Compound, Space group, Functional, Bulk modulus K [GPa]
TiCuAl4, "I4/mmm, #139", MACE-MPA-0 (machine-learned potential), 91